Computed values

HSE06 run on oxygen vacancy near the interface between HfO₂ and In-terminated InP(001), 0.3 Å into the amorphous HfO2 from interface 1, the upper cation-terminated (001) face of InP against HfO2, at a site bonded to 1 Hf + 2 In (remark: one site in one model; one charge is only metastable; includes a wider rearrangement of the stack; not converged with the cell's size; a lower structure may be missing; this method missed its lab check) finished: E(+2/0) − E_V, with E_V of amorphous HfO₂ = 3.20 eV, thermodynamic transition level (+2/0), energy below the conduction band minimum of amorphous HfO₂ = 2.35 eV
RPBE ΔSCF on r²SCAN+rVV10 geometries run on bare (111)-oriented aluminum surface, Cl atom (bonded to 2 Al of the surface) of reacted ClF3 (split into Cl (on Al) and 3 × F (on Al)), coverage 0.91 per nm² (remark: its lab check passed, but had no case like this; other products may be lower) finished: Cl 2p3/2 core-level binding energy relative to E_F (calibrated against one experimental peak) = 199.26 eV
LAK on r²SCAN geometries run on amorphous gallium-zinc oxide (1:5 Ga:Zn), Zn atom (bonded to 4 O; 2.57 Å from the defect) at an O vacancy (charge +2; the missing O was bonded to 1 Ga and 3 Zn; nearest metals Ga at 2.0 Å, Zn at 2.1 Å, Zn at 2.6 Å, Zn at 2.7 Å and Ga at 3.2 Å) (remark: such values missed their lab check; a learned potential made the glass) finished: ⁶⁷Zn quadrupolar coupling constant C_Q = 28.4 MHz
a mean-field microkinetic model on optB88-vdW//rev-vdW-DF2 (worse than guessing on published processes) run on thermal ALD of Al3Ti on Al-terminated Al3Ti(110) from Ti(CH3CH(CH3)O)4, then AlH3(N(CH3)3), doses: 10 Pa for 2 s then 100 Pa for 10 s, with 5 s purges (remark: this model missed its lab check; the model has no sink for the precursor's carbon, so any that stays limits growth; saturation is unsure, as dense layers rebuild the surface; the cycles deposit an excess of the co-reactant's metal, with solid Al2O3 favoured; the co-reactant alone keeps depositing its own metal; not yet steady) finished: net areal density of Al atoms added per cycle at 100 °C = 490000 atoms/nm², net areal density of Ti atoms added per cycle at 100 °C = 0.019 atoms/nm²